Ag₆Co (R3̄m, No. 166) was studied in MACE-MPA-0 (machine-learned potential), where its formation energy equals 0.16 eV per atom. Within RPA@r2SCAN, MgSc2HfN4 (P2/m) is found to have a formation energy of -1.82 eV per atom. Within PBEsol, BiZrTi (P4/nmm, No. 129) is found to have a formation energy of -0.19 eV per atom. Pb₃AuPd₁₂ (P4/mmm, No. 123) was studied in r2SCAN+rVV10 (remark: doubtful: it includes the strain energy of another functional's geometry), where its formation energy equals -0.24 eV per atom.